Calculations on an inhibitor layer of ethanol (bound by EtOH → C2H5O* + ½ H2) on pristine cubic TaN(100), distorted (1.54 nm² surface unit cell, packing density 0.6 molecules/nm²) with r2SCAN+rVV10 (remark: its electronic state is in doubt) yield a work function of 3.17 eV.